TO phonon: theory against experiment

B2 CsI: calculated: r2SCAN 57 cm⁻¹; LDA 68.3 cm⁻¹; PBE 46.5 cm⁻¹; optB86b-vdW 64.2 cm⁻¹; PBE0 49 cm⁻¹ | experiment: 63.7 cm⁻¹ (table mostly at 300 K); 61 cm⁻¹
rock-salt AgBr (Fm-3m): calculated: HSE06 66.6 cm⁻¹; PBE 67.6 cm⁻¹; PBEsol 86.5 cm⁻¹; r2SCAN 82.5 cm⁻¹; LDA 96.4 cm⁻¹ | experiment: 80.2 cm⁻¹; 79.63 cm⁻¹
zinc-blende GaSb: calculated: PBE 210 cm⁻¹; LDA 225 cm⁻¹; r2SCAN+rVV10 227 cm⁻¹; HSE06 226 cm⁻¹; MS2 224 cm⁻¹ | experiment: 227 cm⁻¹ (zincblende, 298 K); 224 cm⁻¹ (Raman); 231 cm⁻¹ (zincblende, 4 K); 223.6 cm⁻¹ (cubic, 298 K, Raman scattering)
rock-salt PbTe: calculated: PET-MAD, harmonic, on a structure that the potential relaxed and DFT didn't 35.3 cm⁻¹; vdW-DF3-opt2 40.3 cm⁻¹; PBE 24.3 cm⁻¹; LDA 47 cm⁻¹; PBEsol 44.6 cm⁻¹ | experiment: 3.9 meV, or 31.5 cm⁻¹ (far-infrared reflection)
cubic AlP: calculated: HSE06 443 cm⁻¹; PBEsol 434 cm⁻¹; OFR2 435 cm⁻¹; PBE 427 cm⁻¹; LDA 440 cm⁻¹ | experiment: 13.2 THz, or 440.3 cm⁻¹; 54.5 meV, or 440 cm⁻¹ (zincblende); 439.4 cm⁻¹ (zincblende, single crystal)
rock-salt KCl (Fm-3m): calculated: r2SCAN 145 cm⁻¹; LDA 161 cm⁻¹; PBE 126 cm⁻¹; PBEsol 138 cm⁻¹; PBE0 131 cm⁻¹ | experiment: 141 cm⁻¹ (NaCl structure, 300 K, inelastic neutron scattering)
KF (Fm-3m): calculated: LDA 210 cm⁻¹; PBE 165 cm⁻¹; PBE0 175 cm⁻¹; r2SCAN 193 cm⁻¹; AM05 162 cm⁻¹ | experiment: 191.1 cm⁻¹; 190 cm⁻¹ (cubic); 191 cm⁻¹ (300 K, absorption spectra)
sphalerite ZnTe: calculated: PBEsol 181 cm⁻¹; PBE 168 cm⁻¹; PBE0 175 cm⁻¹; LDA 188 cm⁻¹; r2SCAN 176 cm⁻¹ | experiment: 177 cm⁻¹ (sphalerite); 179 cm⁻¹
NiO (Fm-3m): calculated: PBE0 381 cm⁻¹; rev-vdW-DF2 353 cm⁻¹; r2SCAN 385 cm⁻¹; r2SCAN+D4 390 cm⁻¹; optB86b-vdW 358 cm⁻¹ | experiment: 387 cm⁻¹ (298 K, neutron scattering); 401 cm⁻¹ (NaCl type); 390 cm⁻¹ (rock-salt, far-IR reflectance); 400 cm⁻¹ (298 K, green NiO, infrared)
diamond-cubic Ge (Fd-3m): calculated: optB88-vdW 272 cm⁻¹; LDA 291 cm⁻¹; vdW-DF3-opt2 278 cm⁻¹; PBE 272 cm⁻¹; r2SCAN 297 cm⁻¹ | experiment: 9.02 THz, or 301 cm⁻¹ (diamond); 37.7 meV, or 304 cm⁻¹ (diamond, zone-centre optic phonon, LO and TO degenerate)
CsCl-type TlI (Pm-3m): calculated: PET-MAD, harmonic, on a structure that the potential relaxed and DFT didn't 25.1 cm⁻¹; PBEsol 31.5 cm⁻¹; rev-vdW-DF2 33.5 cm⁻¹; vdW-DF3-opt2 35.3 cm⁻¹; LDA 36.7 cm⁻¹ | experiment: 53 cm⁻¹ (CsCl type, infrared absorption)
c-BN: calculated: PET-OMat, harmonic, on a structure that the potential relaxed and DFT didn't 1010 cm⁻¹; r2SCAN 1044 cm⁻¹; PBE 1027 cm⁻¹; LDA 1068 cm⁻¹; HSE06 1082 cm⁻¹ | experiment: 32 THz, or 1070 cm⁻¹ (zincblende, IR absorption); 1056 cm⁻¹ (cubic, polycrystal, 300 K, Raman); 1060 cm⁻¹ (cubic)
zinc-blende AlN: calculated: PBE 635 cm⁻¹; r2SCAN 664 cm⁻¹; HSE06 665 cm⁻¹; PBEsol 649 cm⁻¹; PBE0 664 cm⁻¹ | experiment: 655 cm⁻¹ (zincblende); 651 cm⁻¹ (zincblende)
rock-salt SrS: calculated: HSE06 181 cm⁻¹; PBEsol 184 cm⁻¹; PBE 172 cm⁻¹; LDA 193 cm⁻¹; r2SCAN 184 cm⁻¹ | experiment: 185 cm⁻¹; 194 cm⁻¹ (NaCl type)
zinc-blende CdTe (F-43m): calculated: r2SCAN 136 cm⁻¹; PBE0 136 cm⁻¹; HSE06 135 cm⁻¹; PBEsol 141 cm⁻¹; LDA 148 cm⁻¹ | experiment: 140 cm⁻¹ (zincblende, 300 K, FIR reflectivity and Raman); 4.3 THz, or 143 cm⁻¹
C (Fd-3m): calculated: PBEsol 1306 cm⁻¹; LDA 1323 cm⁻¹; PBE0 1375 cm⁻¹; PBE 1290 cm⁻¹; r2SCAN 1324 cm⁻¹ | experiment: 1332.5 cm⁻¹ (diamond, TO and LO equal, Raman); 1333 cm⁻¹ (diamond, 298 K, isotopically enriched 12C, degenerate TO/LO); 39.9 THz, or 1330 cm⁻¹ (diamond, Raman spectroscopy)